Zn(C$_2$H$_5$)$_2$ adsorbed on C$_2$H$_5$-precovered Mo(110) with 3.6 C$_2$H$_5$ per nm² (in-plane cell area 1.12 nm²) was studied in optB88-vdW//rev-vdW-DF2 (remark: the same calculation in rev-vdW-DF2 missed its lab check on clean surfaces; the layer rearranges into a higher form than its reference, and a lower one may exist; an adsorbed state may be short-lived), where its surface binding energy of the adsorbate, E$_b$ (negative if bound) equals -1.48 eV.